Compound, Symmetry, Case, Method, "Average κ_L at 300 K without isotope scattering (r2SCAN+U, phonon BTE) [W m-1 K-1]", "Four-phonon contribution to the total scattering rate of heat-carrying phonons at 300 K (BTE, r2SCAN+U) [%]", "Phonon mean free path at 50% cumulative lattice thermal conductivity at 300 K (BTE, r2SCAN+U) [nm]"
WO3 (tungsten trioxide), P63/m, temperature: 300, r2SCAN+U, 6.16, 13.8, 54.5